| Formula | Symmetry | System | Method | Remark | Calculated smallest direct gap [eV] |
|---|---|---|---|---|---|
| Ba2ZnN2 | I4/mmm | biaxial ε∥ = -3%, (100) plane | PBEsol+D3 | doubtful: the gap is so narrow that the bands may be crossed or inverted | 0.230 |